Computed values

RbAgF2 (No. 166) | r2SCAN meta-GGA | E_f -1.97 eV per atom